{"formula": "V_P-F complex near the interface of coherently strained In0.5Ga0.5As on InP(001)", "case": "InP side of interface 1, d = 2.3 Å", "xc": "HISS", "remark": "one site in one model; includes a wider rearrangement of the stack; its depth differs with its charge; not checked against measurements", "dissociation energy for release of a free F atom, defect charge q = -1 in both initial and final states [eV]": 4.48}
{"formula": "Si_2Ge≡Ge• dangling bond with added F, near the SiO2/relaxed Si0.5Ge0.5(001) interface", "case": "Si0.5Ge0.5 side of interface 1, d = 0.9 Å", "xc": "HISS", "remark": "one site in one model; the site was built around H, so may be tight; a lower structure may be missing; not checked against measurements", "dissociation energy for release of a free F atom, defect charge q = 0 in both initial and final states [eV]": 4.93, "energy gain upon attaching an isolated fluorine atom with the electron chemical potential at the VBM of Si0.5Ge0.5 [eV]": 4.93, "F binding energy relative to the gas-phase atom (positive when bound, EF midway between the VBM and CBM of Si0.5Ge0.5) [eV]": 4.93, "binding energy relative to an isolated F atom with the Fermi level at the conduction band minimum of Si0.5Ge0.5 (positive = bound) [eV]": 4.35}
{"formula": "near-interface V_O–F defect in the o-Hf0.5Zr0.5O2(100)/a-Al2O3 stack", "case": "z = 0.7 Å into amorphous Al2O3, with z = 0 at interface 1", "xc": "HSE06", "remark": "one site in one model; a lower structure may be missing; not checked against measurements", "binding energy (positive if bound) relative to a free F atom (Fermi level at the VBM of orthorhombic Hf0.5Zr0.5O2) [eV]": 2.39, "binding energy (positive if bound) relative to a free F atom (Fermi level at mid-gap of orthorhombic Hf0.5Zr0.5O2) [eV]": 5.17}
{"formula": "V_O + F near the interface of a-ZrO2 on a-Al2O3", "case": "z = 1.9 Å into amorphous Al2O3, with z = 0 at interface 1", "xc": "HSE06", "remark": "one site in one model; includes a wider rearrangement of the stack; not checked against measurements", "dissociation energy for release of a free F atom, defect charge q = +1 in both initial and final states [eV]": 7.39, "E_bind of F (isolated-atom reference, positive = stable against loss of the atom), EF at the amorphous ZrO2 CBM [eV]": 5.30}
{"formula": "As DB (neighbors: 2 Ga, 1 In) with F added, close to the interface between Al2O3 and In0.5Ga0.5As(110)", "case": "0.6 Å from interface 1 into the In0.5Ga0.5As, whose upper (110) face abuts Al2O3", "xc": "HISS", "remark": "one site in one model; the defect moves or rebonds away from this site; the site was built around H, so may be tight; a lower structure may be missing; the passivant doesn't stay bonded at the defect; its depth differs with its charge; not checked against measurements", "dissociation energy for release of a free F atom, defect charge q = -1 in both initial and final states [eV]": 4.60, "F binding energy relative to the gas-phase atom (positive when bound, EF midway between the VBM and CBM of In0.5Ga0.5As) [eV]": 4.91, "binding energy relative to an isolated F atom with the Fermi level at the conduction band minimum of In0.5Ga0.5As (positive = bound) [eV]": 5.33}
{"formula": "nitrogen vacancy with an added fluorine atom near the interface of SiO2 deposited on GaN(1-100)", "case": "GaN side of interface 1, d = 0.5 Å", "xc": "r²SCAN", "remark": "one site in one model; includes a wider rearrangement of the stack; the carrier is trapped on other atoms nearby; not checked against measurements", "dissociation energy for release of a free F atom, defect charge q = 0 in both initial and final states [eV]": 5.40, "binding energy relative to an isolated F atom with the Fermi level at the conduction band minimum of GaN (positive = bound) [eV]": 5.40}
{"formula": "V_O + F near the interface of a-Al2O3 on a-SiO2", "case": "z = 2.1 Å into amorphous Al2O3, with z = 0 at interface 1", "xc": "HSE06", "remark": "one site in one model; an unsure charge correction; a lower structure may be missing; not checked against measurements", "fluorine binding energy (positive when bound, relative to the free atom) for EF at the top of the valence band of amorphous Al2O3 [eV]": 2.71, "binding energy of F relative to a free F atom (positive if bound), Fermi level at midgap of amorphous Al2O3 [eV]": 5.43}
{"formula": "near-interface N_O plus F in an a-HfO2/a-In2O3 stack", "case": "z = 2.3 Å into amorphous In2O3, with z = 0 at interface 1", "xc": "r²SCAN", "remark": "one site in one model; includes a wider rearrangement of the stack; not checked against measurements", "dissociation energy for release of a free F atom, defect charge q = +4 in both initial and final states [eV]": 5.08, "dissociation energy for release of a free F atom, defect charge q = +3 in both initial and final states [eV]": 5.62, "binding energy of F relative to a free F atom (positive if bound), Fermi level at midgap of amorphous In2O3 [eV]": 4.65, "E_bind of F (isolated-atom reference, positive = stable against loss of the atom), EF at the amorphous In2O3 CBM [eV]": 5.17}
{"formula": "near-interface N_O plus F in an a-SiO2/a-InGaZnO4 stack", "case": "z = 3.0 Å into amorphous InGaZnO4, with z = 0 at interface 1", "xc": "HISS", "remark": "one site in one model; includes a wider rearrangement of the stack; an unsure charge correction; its depth differs with its charge; not checked against measurements", "dissociation energy for release of a free F atom, defect charge q = +6 in both initial and final states [eV]": 3.37, "dissociation energy for release of a free F atom, defect charge q = +5 in both initial and final states [eV]": 0.47, "dissociation energy for release of a free F atom, defect charge q = +4 in both initial and final states [eV]": 4.80, "dissociation energy for release of a free F atom, defect charge q = +3 in both initial and final states [eV]": 4.10, "dissociation energy for release of a free F atom, defect charge q = +2 in both initial and final states [eV]": 4.84, "fluorine binding energy (positive when bound, relative to the free atom) for EF at the top of the valence band of amorphous InGaZnO4 [eV]": 1.16}
{"formula": "V_O + F near the interface of a-Al2O3 on a-In3GaZn2O8", "case": "z = 6.7 Å into amorphous In3GaZn2O8, with z = 0 at interface 2", "xc": "HSE06", "remark": "one site in one model; the defect moves or rebonds away from this site; a lower structure may be missing; includes a wider rearrangement of the stack; its depth differs with its charge; not checked against measurements", "fluorine binding energy (positive when bound, relative to the free atom) for EF at the top of the valence band of amorphous In3GaZn2O8 [eV]": 1.82, "binding energy of F relative to a free F atom (positive if bound), Fermi level at midgap of amorphous In3GaZn2O8 [eV]": 2.95, "E_bind of F (isolated-atom reference, positive = stable against loss of the atom), EF at the amorphous In3GaZn2O8 CBM [eV]": 4.08}